Crystal	Symmetry	System	Functional	Remark	Result
SrPb₂	P3̄m1, trigonal	-	HSE12s	-	atomic volume 35 A^3/atom
PtZn₃	I4/mmm, tetragonal	-	optB88-vdW	-	atomic volume 14 A^3/atom
YSiGe	I4̄m2, tetragonal	m/n superlattice, m = 1, n = 1	DFT-LDA	doubtful: it includes the strain energy of another functional's geometry	formation energy -0.6 eV/atom
Sr₂La₂LiCuS₂Te₄	Amm2, orthorhombic	m/n superlattice, m = 1, n = 1	r2SCAN meta-GGA	-	atomic volume 29 A^3/atom
TiNb	P6̄m2, hexagonal	m/n superlattice, m = 3, n = 3	GGA-PBEsol	-	atomic volume 17 A^3/atom
Ti₃Ge	Cmcm, orthorhombic	-	HSE06 hybrid DFT	-	near-Fermi-level density of states (DOS, window half-width ≈ 0.4 eV) 0.563 states/eV per atom
AuSF	C2/m	-	r2SCAN+D3(BJ)	-	theoretical density 7.580 g/cc; average nearest-neighbour interatomic distance 2.020 Å; unit cell dimension a 5.197 Å; b lattice parameter 5.292 Å; unit-cell edge length c 7.957 Å; conventional unit cell angle β 96.68 degrees
Sc₄Hf₂TlIn	P4/mmm, tetragonal	m/n superlattice, m = 1, n = 1	TPSS	-	calculated bandgap 0.0 eV